PBEsol gives Au3Cu2Sb in Cmmm, no. 65 a formation energy per atom of 0.1 eV per atom.